Computed values

180° wall with an (100) wall plane in the polar o-phase (Pca2_1) of ZrO2, with the tetragonal pattern kept and the polar layers in register | r2SCAN (remark: not checked against measurements) | areal energy density of the domain wall: 189.6 mJ/m² | barrier for the whole wall to move one step, with oxygen staying in its cation tetrahedron: 66.8 mJ/m² | difference in polarization between the two sides of the wall, O staying in its cation tetrahedron: 103.1 μC cm⁻²